Computed values

| compound | functional | remark | migration barrier of the pair of substitutional Ta and a vacancy on Rh sites (along [1-10]) [eV] | migration barrier of the pair of substitutional Ta and a vacancy on Rh sites (along [11-4]) [eV] | migration barrier of the Ta interstitial or interstitialcy (along [1-10]) [eV] | migration barrier of the Ta interstitial or interstitialcy (along [11-4]) [eV] |
|---|---|---|---|---|---|---|
| Ta diffusion along the Σ9 (221)[1-10] symmetric tilt grain boundary in fcc Rh | GGA-PBEsol | the same calculation in r2SCAN missed its lab check | 1.41 | 1.55 | 1.14 | 1.59 |